Computed values

We ran transition-state theory on rev-vdW-DF2//r²SCAN+rVV10 on the reaction Ge-H* + SiH3Cl → Ge-SiH3* + HCl on Si₀.₅Ge₀.₅(100)-2×1 surface with one hydrogen atom bonded to each end of every dimer (supercell area 1.22 nm², p_gas = 10 Pa) (remark: this method missed its lab check on sticking probabilities; one random arrangement of the alloy; with estimated vibrations) and found that its decadic logarithm of the rate coefficient in s⁻¹ for reaction out of the adsorbed state at 250 °C is -1.7.

We ran r²SCAN+rVV10 on the reaction MoCl5 → MoCl4* + Cl* at a full inhibitor layer of ethanol (bound by EtOH + OH* → C2H5O* + H2O; 3.4 per nm²) on amorphous WO₃ with 4.1 × 10¹⁴ OH/cm² (model of W native oxide) (1.46 nm² of surface per supercell) (remark: not checked against measurements; one patch of a glass that a learned potential made) and found that its ETS − E(separated reactants) is -0.89 eV, its surface reaction barrier starting from the adsorbed state is 0.20 eV, its ΔE‡ shift of the TS level by the inhibitor (inhibited − uninhibited, best site on each) is -0.15 eV and its ΔEr for forming the adsorbed products from the non-interacting reactants is -1.16 eV.

When the reaction O-[C2H6ClSi]* + HfCl4 → O-HfCl3* + [C2H6ClSi]Cl at a full inhibitor layer of dichlorodimethylsilane (bound by SiMe2Cl2 + H* → SiC2H6Cl* + HCl; 3.3 per nm²) on amorphous HfO2 with 6.7 OH per nm² (1.19 nm² cell) is calculated with rev-vdW-DF2//r²SCAN+rVV10 (remark: not checked against measurements; from a constrained structure, not a true saddle; one patch of a glass that a learned potential made), the ETS − E(separated reactants) is 1.73 eV and the surface reaction barrier starting from the adsorbed state is 2.29 eV.

When the reaction O-H* + Hf(MeCp)2Me(OMe) → O-Hf(MeCp)2Me* + MeOH (Hf(MeCp)2Me(OMe) = methoxo(methyl)bis(methylcyclopentadienyl)hafnium) on amorphous InGaZnO₄ surface bearing 6.9 OH groups per nm² (1.16 nm² of surface per supercell) is calculated with HSE06-D3(BJ)//r²SCAN+rVV10 (remark: not checked against measurements; one patch of a glass that a learned potential made; the slab has a lower form), the ΔEr for forming the adsorbed products from the non-interacting reactants is -1.94 eV, the overall reaction energy, separated reactants to separated products is -0.95 eV and the product desorption energy is 0.99 eV.

When the reaction Mo(NMe2)3* + H2 → MoH(NMe2)2* + HNMe2 on TiN(111), with a full layer of O in the places of the next N, and H on one O in three, carrying the product of O-H* + Mo(NMe2)4 → O-Mo(NMe2)3* + HNMe2 (0.93 nm² of surface per supercell) is calculated with rev-vdW-DF2//r²SCAN+rVV10 (remark: not checked against measurements; the gaseous product is hardly bound there; the precursor's own reaction is doubtful), the ΔEr for forming the adsorbed products from the non-interacting reactants is 0.79 eV.

When the reaction TiBr4 → TiBr3* + Br* at a full inhibitor layer of butanethiol (bound by BuSH → C4H9S* + ½ H2; 6.1 per nm²) on clean Cu(111) surface (1.48 nm² of surface per supercell) is calculated with rev-vdW-DF2//r²SCAN+rVV10 (remark: not checked against measurements; an inhibitor lifts off the surface, over an unknown barrier; includes a rearrangement of the surface; the inhibitors move aside, over an unknown barrier; the top may be a constrained point on the way into the layer), the ETS − E(separated reactants) is 1.89 eV and the ΔE‡ shift of the TS level by the inhibitor (inhibited − uninhibited, best site on each) is 3.07 eV.

When the reaction Ru(EtCp)2 → C14H17Ru* + H* (by C-H scission; Ru(EtCp)2 = bis(ethylcyclopentadienyl)ruthenium) at a full inhibitor layer of FC6H4NH2 (bound by FC6H4NH2 → C6H5NF* + ½ H2; 2.5 per nm²) on clean Ru(0001) surface (1.57 nm² of surface per supercell) is calculated with r²SCAN+rVV10, the r‡(C–H) for the reacting atoms is 1.61 Å, the r‡(H–Ru) for the reacting atoms is 2.46 Å and the r‡(C–Ru) for the reacting atoms is 2.27 Å.

When the reaction O-[C3H9Si]* + Si(NCO)4 → O-Si(NCO)3* + [C3H9Si]NCO at a full inhibitor layer of (dimethylamino)trimethylsilane (bound by SiMe3(NMe2) + H* → SiC3H9* + C2H7N; 2.8 per nm²) on amorphous SiO₂ surface bearing 4.1 OH groups per nm² (supercell area 1.45 nm², p_gas = 10 Pa) is calculated with transition-state theory on r²SCAN+rVV10 (remark: not checked against measurements; an unconfirmed saddle; one patch of a glass that a learned potential made; the slab has a lower form; with estimated vibrations), the Arrhenius activation energy Ea with the adsorbed state as initial state, T = 250 °C is 2.44 eV, the log10 of the prefactor of the reaction from the adsorbed state in s⁻¹ at 250 °C is 10.0, the decadic logarithm of the rate coefficient in s⁻¹ for reaction out of the adsorbed state at 250 °C is -13.5, the log10 of the reverse rate constant in s⁻¹ at 250 °C is -11.3 and the log10 of the probability of reaction per gas-surface collision at 250 °C is -24.7.